Simulation summary

Compound, Space group, Case, Functional, Result
ZrTiN, Pmn21, "neutral Ti vacancy, 24-atom cell, from the pure elements", GGA-PBE, formation enthalpy 3.58 eV
TlBiF4, P-421m, -, SevenNet-0 (machine-learned potential), enthalpy of formation -2.20 eV atom⁻¹
Mg₂ZnSTe₂, "P3m1, No. 156", -, PET-OMAD-S (machine-learned potential), average volume per atom 28.0 Å^3/atom
LaCu₂Ge₂ (100) surface, "I4/mmm, No. 139", 8.4 Å thin film, GGA-PBE, density of states within about 0.2 eV of the Fermi energy 0.510 states/eV per atom
WMoS₂Se₂, "P3m1, No. 156", "neutral selenium on the tungsten site (next to 6 S), 36-atom cell, chemical potentials of the pure elements", PBE+D3(BJ), formation enthalpy 5.53 eV
ZrNbCN, P4/mmm, "neutral O interstitial, 32-atom cell", r²SCAN, density of states within about 0.4 eV of the Fermi energy 0.341 states/eV per atom
monostrontium ruthenate, "Cmcm, No. 63", "neutral vacancy on the oxygen sublattice (4-fold site), 30-atom cell, chemical potentials of the pure elements", GGA-PBE, formation enthalpy 3.96 eV
MgZnSn₂O₆, "R3, No. 146", -, GGA-PBEsol, C33 219.0 GPa; C44 49.41 GPa; Hill-averaged Poisson ratio 0.320; polycrystalline longitudinal sound velocity 6.240 km s⁻¹; polycrystalline transverse sound velocity 3.208 km s⁻¹; elastic Debye temperature θD 475.4 K